First-principles data

gallium(III) phosphide, O_P-O_P complex, charge -2, C1 symmetry, local vibrational mode: the 5th highest of 5, in a phonon gap / DFT (r2SCAN) (remark: the cell may be too small) / angle of the motion from a ⟨110⟩ direction (for the defect's O with the longer distance to its nearest Ga) 14 degrees